DFT results

| compound | case | theory | remark | log10 uptake-rate ratio, W(110) over Si₃N₄, at 250 °C (lower bound) | log10 uptake-rate ratio, W(110) over Si₃N₄, at 350 °C (lower bound) | upper bound on log10 of the uptake-rate ratio, W(110) to Si₃N₄, at 250 °C | upper bound on log10 of the uptake-rate ratio, W(110) to Si₃N₄, at 350 °C |
|---|---|---|---|---|---|---|---|
| clean W(110) vs. a-Si₃N₄, σ(NH₂) = 4.3 nm⁻², σ(NH) = 4.3 nm⁻² | initial uptake of HfCl4 after the inhibitor 2,2,6,6-tetramethyl-3,5-heptanedione (enol) (100 Pa; a full layer wherever it stays), precursor at 10 Pa | transition-state theory on optB88-vdW//r2SCAN+rVV10 (no better than guessing on published processes) | r2SCAN+rVV10 missed its lab check on sticking probabilities; first steps on ideal surfaces, not a film's selectivity; one patch of a glass that a learned potential made; the limits are for a further step that takes 1 s or no time; the slab has a lower form; this approach missed its lab check on selectivity; uptake on Si3N4 may be too high; uptake on W(110) is rough | 19.0 | 14.1 | 20.1 | 17.1 |